Crystal; Space group; Functional; Formation energy [eV/atom]
C₁₄H₁₂N₂O₄; No. 2; r²SCAN+rVV10; -0.26